When the Th4Fe4AlSi3 (001) surface (P4mm, No. 99) is calculated with RPBE (remark: on the first side of (001), next to Th, at a higher saddle than the lowest, with the bond at 1.22 Å), the transition-state energy E_TS for dissociative adsorption of N2 with the RPBE functional is 0.33 eV. We ran DFT-r2SCAN on AgSbO3 (Fd-3m) and found that its volumetric mass density is 6.76 g/cm^3, its decomposition energy (negative if stable) is -53 meV per atom and its cohesive energy per atom is 3.91 eV/atom. When MnCr2O6 (P42/mnm, No. 136) is calculated with DFT-r2SCAN, the average volume per atom is 9 A^3/atom. When TlTaF6 (P2/c, No. 13) is calculated with r2SCANh, the calculated minimum direct energy gap is 6.29 eV, the volumetric mass density is 6.13 g/cm^3 and the decomposition energy (negative if stable) is -47 meV per atom. When LiGeO2F (Pm, No. 6) is calculated with the Bethe-Salpeter equation (on r2SCAN's bands), the BSE binding energy of the lowest singlet exciton is 0.487 eV, the energy of the first non-dark singlet exciton relative to the lowest singlet is 487 meV and the ΔE_ST is 52.9 meV. When Sc8Zr16AuC20SCl6 (P3m1, No. 156) is calculated with DFT-r2SCAN, the volumetric mass density is 5.33 g/cm^3, the cohesive energy per atom is 6.77 eV/atom and the density of states at the Fermi level is 0.095 per eV per atom. We ran r2SCAN+U on the norbergite-type Fe3BO6 (121) surface (on: cation) (remark: with the H2O split) and found that its H2O adsorption energy (ΔE_ads) at a cationic metal or metalloid center is -1.83 eV. We ran DFT-r2SCAN on HfMnB4 (Cmmm, No. 65) and found that its incompressibility is 238 GPa. When Ti2WO (P4/nmm, No. 129) is calculated with DFT-r2SCAN, the magnetic moment per atom is 0.0 μB per atom. When LiAlSi2O6 (C2/c, No. 15) is calculated with DFT-r2SCAN, the calculated minimum direct energy gap is 6.56 eV. When TiAlB4 (P6/mmm, No. 191) is calculated with DFT-r2SCAN, the incompressibility is 223 GPa. When the (010) surface of LuPtB3 (Cmcm) is calculated with RPBE, the DFT-RPBE adsorption energy E_ads of H is -0.58 eV, the RPBE adsorption energy of OH is -0.61 eV and the energy of adsorption of H minus that of OH using the Hammer–Hansen–Nørskov revised PBE (RPBE) functional is 0.03 eV. When the Hf5O9F2 (001) surface (P21, No. 4) is calculated with DFT-r2SCAN, the γ_surf is 0.2 J m⁻². When NdCu4P2 (R-3m, No. 166) is calculated with DFT-r2SCAN, the modulus of rigidity (G) is 44 GPa and the Young's modulus of elasticity is 118 GPa. When GdZr7O15F (P1, No. 1) (temperature: 1000) is calculated with PET-OMat, by classical dynamics, the mean CLTE, 300 K to 1000 K (MD, universal potential) is 11.8 ppm/K. When NaGe28MoTe6Se24 (P1, No. 1) is calculated with DFT-r2SCAN, the average volume per atom is 25 A^3/atom. When Ni5Pt3O12 (R-3, No. 148) is calculated with DFT-r2SCAN, the modulus of rigidity (G) is 85 GPa and the Young's modulus of elasticity is 224 GPa. When InAlAs2 (Pna21) is calculated with DFT-r2SCAN, the incompressibility is 66 GPa. We ran HSEsol on Pb7Al16CrSe16S16 (P2) (remark: with spin-orbit coupling) and found that its decomposition energy (negative if stable) is 47 meV per atom. We ran DFT-r2SCAN on ThPdSn (Pnma, No. 62) (no spin) and found that its heat of formation is -0.9 eV/atom. When WFe3B4 (Pm) is calculated with DFT-r2SCAN, the average volume per atom is 9 A^3/atom. When the Hf2V2Si3 (110) surface (P21/c, No. 14) is calculated with DFT-r2SCAN, the work function is 4.2 eV. When Hf3Zr3O10Se2 (Pc, No. 7) is calculated with r2SCAN+rVV10, the volumetric mass density is 8.20 g/cm^3, the decomposition energy (negative if stable) is 32 meV per atom and the cohesive energy per atom is 7.42 eV/atom. When In7Ga24IrO48 (P1) is calculated with DFT-HSE06, the heat of formation is -1.8 eV/atom.